{"formula": "(100)-oriented LaRhNiSi2 surface", "sg": "P4/nmm", "case": "6.1 Å slab", "xc": "PBEsol", "γ_surf [J m-2]": 1.79}
{"formula": "(010)-oriented TbHO2 surface", "sg": "P2_1/m", "case": "7.3 Å slab", "xc": "PBEsol", "γ_surf [J m-2]": 0.97}